Computed values

| Crystal | Space group | Method | Remark | Computed bandgap energy [eV] |
|---|---|---|---|---|
| C20H14F4O4 | P-1 | r2SCAN+rVV10 | - | 2.18 |
| monoclinic NaSr₃MoO₆ | C2/c | DFT-HSE06 | - | 1.42 |
| Sr3Hf2TiO9 | P-3m1 | GW (G0W0@r2SCAN) | - | 4.93 |
| RbK2VO4 | I-42m | DFT-HSE06 | - | 5.44 |
| monoclinic NaLiZn₃O₄ | Cm | DFT-HSE06 | - | 3.13 |
| monoclinic Y₃Pt₃Al₈ | C2/m | DFT-r2SCAN | - | 0.00 |
| orthorhombic Mg₄Mo₃O₁₂ | Pnma | DFT-HSE06 | - | 1.62 |
| monoclinic C₁₀H₁₄Cl₄ | P2₁ | r2SCAN+rVV10 | - | 5.00 |
| tetragonal NaAcF₄ | P4/mmm | DFT-HSE06 | - | 8.42 |
| rhombohedral DyHI₂ | R3m | DFT-HSE06 | 4f levels left out | 3.66 |
| rhombohedral Na₂UO₃(TeO₃) | R3 | DFT-HSE06 | - | 2.44 |
| trigonal BaPdPtO₆ | P312 | DFT-HSE06 | - | 0.96 |
| Na2UHfN4 | P2/m | DFT-HSE06 | - | 2.27 |
| rhombohedral ordered Ba₂NBr₀.₅Cl₀.₅ | R-3m | DFT-HSE06 | - | 1.90 |
| triclinic ordered Hf₀.₈₇₅Zr₀.₁₂₅O₂ | P1 | GW (G0W0@r2SCAN) | - | 6.35 |
| tetragonal Sc₆CrS₈ | I4/mmm | DFT-HSE06 | - | 0.00 |